DFT results

Nb-Mo-Co-Ga compound Nb$_2$Mo$_2$Co$_7$Ga$_4$ (P$\bar{4}$2$_1$m) by DFT-r2SCAN → net moment 0.47 μB per atom
thallium tin fluoride (TlSnF$_7$) (R3) by optB86b-vdW → net moment 0.00 μB per atom
Li$_2$CaGeO$_4$ (I$\bar{4}$) by DFT-r2SCAN → net moment 0.00 μB per atom
HfMn3Rh3Pd (R3m) by DFT-r2SCAN → net moment 1.76 μB per atom
NaVF4 (I41md) by r2SCAN+rVV10 → net moment 0.00 μB per atom
Sc-Mg-Pt compound ScMgPt$_2$ (P4/mmm) by DFT-r2SCAN → net moment 0.00 μB per atom
NiBO3 (R-3) by DFT-r2SCAN → net moment 0.20 μB per atom
potassium thorium chloride (K$_3$Th$_2$Cl$_9$) (P6$_3$/mmc) by r2SCAN+rVV10 → net moment 0.00 μB per atom